## CH3OH* dissociation to CH3O* + H* on CH2CHCH2/Ru(0001) with 2.9 CH2CHCH2 species/nm², lateral cell area: 1.02 nm²
RPBE//rev-vdW-DF2 results
remark: any barrier to entering the layer is left out
energy of the transition state relative to the gas-phase reactant: 0.97 eV